DFT results

When perovskite NaTaO3 ((111) film at +2% biaxial strain, space group P21/c, pseudocubic axes a ≤ b ≤ c) is calculated with PBEsol on r²SCAN+rVV10 geometries (remark: not checked against measurements), the average sodium Born charge along a is 1.09 e, the bb component of the Born effective charge tensor averaged over Na sites is 1.09 e, the mean Born effective charge Z*_cc of Na is 1.10 e, the average tantalum Born charge along a is 8.39 e, the bb component of the Born effective charge tensor averaged over Ta sites is 8.39 e and the mean Born effective charge Z*_cc of Ta is 8.41 e.